Calculated properties

C7H5KOS (potassium thiobenzoate) (C2/c, no. 15); HSE06; calculated electronic band gap: 3.49 eV
Cs4Re6Se13 (C2/c); r2SCAN+rVV10; average electron effective mass: 2.10 m_0
Fe7Ti5O18 (P1, no. 1); r2SCAN+U; calculated electronic band gap: 0.92 eV
In2S3 (diindium trisulfide) (Pbam, no. 55); r2SCAN+rVV10; density-of-states mass md* for holes: 2.0 m_0; effective density of states for holes at T = 300 K: 7.3e+19 per cm³; ΔE(VB1–VB2): 0.00 eV
Hf4Ir3Cu (I4/mmm, no. 139); r²SCAN; mean atoms-in-molecules (AIM) basin volume for Hf: 12.9 Å^3; mean atoms-in-molecules (AIM) basin volume for Ir: 24.3 Å^3; mean atoms-in-molecules (AIM) basin volume for Cu: 14.8 Å^3
Nb2RhPt (P4/mmm, no. 123); r²SCAN; ε″ (interband, 3 eV): 18; ε″ (interband, 5 eV): 13
Ta4MoFe (P4/mmm, no. 123); r²SCAN; modulus of rigidity (G): 84.7 GPa; Young modulus: 225 GPa; Poisson's ratio σ: 0.33; density ρ: 14.8 g/cm^3; bulk modulus (K): 218 GPa; universal elastic anisotropy index: 0.12
CoNiB (Fmmm, no. 69); r²SCAN; mean atoms-in-molecules (AIM) basin volume for Co: 9.4 Å^3; mean atoms-in-molecules (AIM) basin volume for Ni: 9.5 Å^3; mean atoms-in-molecules (AIM) basin volume for B: 6.9 Å^3
RbCaInBr6 (P-31c); r2SCAN+rVV10; ΔE(VB1–VB2): 0.00 eV
Mn(SO4)(OH)·2H2O (P21/c); HSE06; calculated minimum direct band gap: 2.66 eV
MoFe2Ge3 (Pmc21, no. 26); r2SCAN with spin–orbit coupling; magneto-crystalline anisotropy energy density K_MCA: 0.19 MJ/m³; MAE: 0.053 meV per magnetic atom; magnetocrystalline anisotropy field μ₀H_A: 0.84 T; magnetic hardness parameter κ: 0.85; theoretical maximum energy product: 67 kJ/m³; spin magnetization: 0.58 T
MgTaIr2 (Pmmm, no. 47); r²SCAN; real part of the dielectric function at 633 nm: 7.4; imaginary permittivity ε″ at 633 nm: 20
YZnAl (Pnma); r²SCAN; ΔEf: -0.52 eV/atom
BaSe2O5 (barium pyroselenite) (C2/c, no. 15); r2SCAN+rVV10 shifted to the HSE06 gap; refractive index (589 nm, 27° from c): 1.91; b-axis refractive index at 589 nm: 1.93; 589 nm refractive index along an indicatrix axis inclined at 12° to a: 2.09
RbBaNbSe4 (P21/m, no. 11); r2SCAN+rVV10; average partial charge on rubidium by Bader partitioning: 0.83 e; average partial charge on barium by Bader partitioning: 1.47 e; average partial charge on niobium by Bader partitioning: 1.67 e; average partial charge on selenium by Bader partitioning: -0.99 e
Nd2MgGe2 (P4/mbm, no. 127); r²SCAN; ratio of absorption cross-section to particle volume for a small sphere suspended in water at wavelengths of 400 to 700 nm: 11 μm²/μm³; ratio of absorption cross-section to particle volume for a small sphere suspended in water at wavelengths of 700 to 1350 nm: 4.3 μm²/μm³
SrAu4ZnIn (I-4m2, no. 119); r²SCAN; density of states at the Fermi level with spin-orbit coupling: 0.36 per eV per atom
Sr2MgGa (P4/mmm, no. 123); r²SCAN; atomic volume: 32.7 Å³ per atom
NbCoIrAl (F-43m); r2SCAN with spin–orbit coupling; μ_orb of Nb (spins ∥ a): -0.004 μ_B; μ_orb of Co (spins ∥ a): 0.026 μ_B; μ_orb of Ir (spins ∥ a): 0.007 μ_B
Cu2SbBr6 (C2/m); r2SCAN+rVV10; NN Cu–Br separation: 2.36 Å; NN Sb–Br separation: 2.80 Å
TiTeSe4 (C2/m, no. 12); r2SCAN+rVV10; average electron effective mass: 0.67 m_0
Ca2Bi10O17 (Cm, no. 8); r2SCAN+rVV10; hole effective mass along [100]: 7.1 m_0; effective mass of holes in the b direction: 12 m_0
Cs2TaNiS4 (Fddd); r2SCAN+rVV10; magnetization M: 0.00 Bohr magnetons per atom
melanothallite (Cu2OCl2); r2SCAN+U; mean atoms-in-molecules (AIM) basin volume for Cu: 11.7 Å^3; mean atoms-in-molecules (AIM) basin volume for O: 11.4 Å^3; mean atoms-in-molecules (AIM) basin volume for Cl: 26.7 Å^3
Rb4SrU3O12 (Im-3m, no. 229); HSE06; calculated electronic band gap: 3.90 eV
AgMgPdF6 (C2/c, no. 15); r²SCAN; elastic modulus c11: 91.1 GPa; elastic modulus c12: 53.1 GPa; elastic modulus c13: 35.7 GPa; elastic modulus c22: 110 GPa; elastic modulus c23: 43.9 GPa; elastic modulus c33: 45.9 GPa
Cu2HgI3Br (Cm); r2SCAN+rVV10; NN Cu–Br separation: 2.45 Å; NN Cu–I separation: 2.59 Å; NN Hg–Br separation: 2.76 Å
Ca5Ag2In (I4/mcm, no. 140); r²SCAN; NN Ag–Ag separation: 2.81 Å; NN Ca–Ag separation: 3.18 Å; NN Ca–In separation: 3.40 Å
SrVOSe2 (C2/m, no. 12); r²SCAN; magnetization M: 0.23 Bohr magnetons per atom
Zr5Sb3P (P63/mcm, no. 193); r²SCAN; ε″ (interband, 0.5 eV): 59; ε″ (interband, 0.75 eV): 39; ε″ (interband, 1 eV): 32; ε″ (interband, 1.25 eV): 36; ε″ (interband, 1.5 eV): 33; ε″ (interband, 2 eV): 20
KPtF6 (potassium hexafluoroplatinate(V)) (R-3, no. 148); HSE06; calculated electronic band gap: 1.32 eV
clerite (MnSb2S4), 121Sb Mössbauer parameters; r²SCAN; mean isomer shift δ with respect to InSb: -5.45 mm/s